According to LC-ωPBE-D3(BJ)/SMD//B3LYP-D4, water-induced Si–Ge bond scission in aqueous SiH2(GeH3)-GeH3 (a molecular model of SiGe) (microsolvated by 6 additional waters, in pure water, associative channel) (remark: this method missed its lab check; the change with temperature is unreliable; ωB97M-V's barriers for Ge and SiGe are far above those from measured etch rates) has a log10 of the Eyring rate per bond in s⁻¹ (80 °C, in pure water) of -5.7 and a log10 of the Eyring rate per bond in s⁻¹ (160 °C, in pure water) of -3.9.
According to r²SCAN+rVV10, a C atom (bonded to 3 H and N; one of 3 alike) of intact adsorbed AlH3(NMe3) on hydroxylated (0001) surface of α-Al2O3 with a bridging OH density of 15.3 nm⁻² (adsorbed at a surface density of 0.73 × 10¹⁴ per cm²) has a shortest bond length C-H of 1.09 Å, a longest bond length C-H of 1.10 Å, a bond length C-N of 1.47 Å and a height above the adsorbate-free surface's top heavy atom of 4.8 Å.
At the r²SCAN+rVV10 level, the band of the Si-N stretch of NH2 bonded to Hf and Si (4 modes per cell) at the reacting site after the step N-H* + HfCl4 → N-HfCl3* + HCl on β-Si3N4(0001) with 6.0 NH2 and 6.0 NH per nm² (1.5 nm² cell) (remark: the product may have lower forms) shows a mean length of the stretching bonds of 1.758 Å, a Cartesian force constant between the bond's two atoms (along the bond) of 16.5 eV/Å² and a share of the named motion in the band of 67 %.
According to r²SCAN, a pair of Mn atoms, each substituting for Mo, in molybdenum (Mo) in Im-3m (108-site supercell, r = 4.48 Å, lattice-site spacing 4.46 Å, 2 shared neighbours of the host, ↑↑ moments) (remark: not checked against measurements; the functionals find different magnetic states; this functional magnetizes the host in some of these cells, perhaps spuriously) has an energy of another magnetic state above this one (with antiparallel moments) of 0.035 eV.
At the HSE06 at r²SCAN's lattice level, a H–vacancy defect pair (H_i–V_Ti) in tetragonal strontium titanium trioxide (q = -3, point group C1, approximately Cs) (remark: the perfect host has unstable modes in r2SCAN) shows a bond length H-O (at the defect) of 0.968 Å and a distance H···O (to the nearest acceptor that the defect's H faces) of 2.174 Å.
At the r²SCAN level, the 24 In atoms in amorphous In-Zn mixed oxide with a molar In-to-Zn ratio of 1:2 (quenched, defect-free, sample ID 4) (remark: not checked against measurements; a learned potential made the glass) shows a standard deviation over atoms of the initial-state In 1s shift of 0.21 eV, a lowest initial-state In 1s binding-energy shift (relative to their mean) of -0.38 eV and a highest initial-state In 1s binding-energy shift (relative to their mean) of 0.48 eV.
At the r²SCAN level, an Y–Si defect pair (Y_Hf–Si_Hf) in ferroelectric orthorhombic hafnium(IV) oxide (charge -1, C1 symmetry, local vibrational mode: the highest of 3, mainly a stretch of O-Si) shows a share of the mode's kinetic energy (on a nearby O) of 0.39, a share of the mode's kinetic energy (on an O 1.68 Å from the defect's Si, the higher in share of 2 such) of 0.20, a share of the mode's kinetic energy (on the defect's Si) of 0.13 and a share of the mode's kinetic energy (on an O 1.68 Å from the defect's Si, the lower in share of 2 such) of 0.03.
According to r²SCAN, an In atom (bonded to 5 O; to 6 O without the defect; 2.52 Å from the defect) at an O vacancy holding one H (charge +1; as H on metal; the missing O was bonded to 1 In and 2 Ga; nearest metals Ga at 2.1 Å, In at 2.5 Å, Ga at 2.6 Å, Ga at 3.2 Å and Ga at 3.4 Å) in amorphous In-Ga-Zn oxide (In:Ga:Zn = 1:4:1) (remark: not checked against measurements; a learned potential made the glass; without the cell's charged background, about 0.2 eV higher per unit of positive charge; with the core hole its sign may differ) has an initial-state In 1s binding-energy shift (relative to its element's mean in the defect-free film) of 0.21 eV and an initial-state In 1s binding-energy shift (relative to the same atom without the defect) of 0.24 eV.
According to r²SCAN+rVV10, a single Ni adatom on the Nb(110) surface has a distance to the nearest Nb atom (at the easiest hop's saddle) of 2.37 Å, a height above the clean surface's outermost atom (at the easiest hop's saddle) of 1.78 Å, a Bader charge (at the easiest hop's saddle) of -0.63 e and a magnitude of its Hirshfeld spin moment (at the easiest hop's saddle) of 0.00 μB.
At the DD-r²SCAN level, a Cu atom occupying a Si lattice site in 3C-carborundum in F-43m (net spin moment: 2 μB for charge +1, 3 μB for charge 0) (remark: the spin is unsure; such values missed their lab check) shows a vertical emission energy if radiative (electron capture at charge +1) of 2.12 eV, a vertical photoionization energy (electron release from charge 0) of 2.52 eV, a vertical emission energy if radiative (hole capture at charge 0) of 0.09 eV and a vertical photoionization energy (hole release from charge +1) of 0.48 eV.
At the PBEsol ΔSCF on HSE06 geometries level, a Ga atom (bonded to 4 O at 1.79 to 1.88 Å; 3.1 Å from the defect's centre; 0.3 Å into the amorphous InGaZnO4 from the interface) at an O vacancy with added H (charge +3; 2.1 Å into the amorphous InGaZnO4 from the interface) in a stack of a-Al2O3-coated a-InGaZnO4 (remark: atoms' shifts narrowly missed their lab check; one small model of the interface; includes a wider rearrangement of the stack; an unsure alignment; atoms move off their sites; the passivant doesn't stay bonded at the defect) shows a core-level Ga 2p binding-energy shift (relative to the mean line inside the amorphous InGaZnO4 without the defect) of 0.47 eV, an initial-state part of the Ga 2p shift (relative to the mean line inside the amorphous InGaZnO4 without the defect) of 0.25 eV and a final-state (screening) part of the Ga 2p shift (relative to the mean line inside the amorphous InGaZnO4 without the defect) of 0.22 eV.
At the r²SCAN+rVV10 level, a free-standing (001) slab of monoclinic (P21/c) Hf0.5Zr0.5O2 with 6 cation layers (2×1 cell with Hf and Zr in alternating planes, unpassivated surfaces, 2 Dy replacing Hf and 1 O vacancy per 53-Å² cell, dopants in the outer cation layer at the side with the lower vacuum level before doping) (remark: this method missed its lab check) shows a segregation energy from the film's middle (negative if favorable) of -0.751 eV per Dy.